Computed values

| Formula | Space group | System | Theory | Result |
|---|---|---|---|---|
| CrUSe$_{3}$ | Pnma | calculated at 300 K | r2SCAN | frequency below which heat is carried in 100 nm grains (50%) 41 cm-1; frequency below which heat is carried in 100 nm grains (90%) 129 cm-1 |
| BiScS3 | R3c | - | r2SCAN | static dielectric constant 39.5 |